Computed values

crystal; symmetry; system; theory; remark; electron affinity [eV]
2H-AlP(10-10) slab; -; 16.7 Å film; PBEsol; -; 4.0
HfSnS4(110) slab; Imma; 5.1 Å film; HSE06@PBE; -; 4.5
CdHg2Te3(11-20) slab; P3m1; 9.2 Å film; PBEsol; -; 4.2
Sb4S3Se3; Pmc21; two-dimensional crystal, 2 layers; PBE+D3(BJ); doubtful; 4.4